First-principles data

| Compound | Space group | Case | Theory | Remark | Em along [010] (no ZPE) [eV] | Zero-point-corrected activation energy for migration in the [010] direction [eV] |
|---|---|---|---|---|---|---|
| IrSi | Pnma | Cl migration by the interstitial mechanism | r²SCAN | not checked against measurements; the small cell strains the interstitial, raising its energy; the small cell strains the saddle, raising its energy | 1.13 | 1.10 |